First-principles data

We ran TPSS on Y4N2Br5Cl (space group Cm) and found that its calculated band gap is 1.89 eV.
We ran GGA-PBEsol on a substitutional Hf impurity at the W site in WMo5Co7 (space group R3m, rhombohedral) (1 out of 4) and found that its unit-cell edge length a is 4.700 Å, its c lattice constant is 25.21 Å, its average distance from the dopant site to its 16 nearest neighbors is 2.803 Å and its ΔV_atom/V_atom is 0.636 %.